Calculated properties

* K$_{2}$SnTe$_{3}$ (space group Cmce): r2SCAN+rVV10 compression modulus 19 GPa
* Hf3ON (space group R3c): r²SCAN compression modulus 213 GPa
* YBi$_{3}$O$_{6}$ (space group R$\bar{3}$): r²SCAN compression modulus 54 GPa
* Ti$_{6}$InBi (space group Pm$\bar{3}$): GGA-PBEsol compression modulus 119 GPa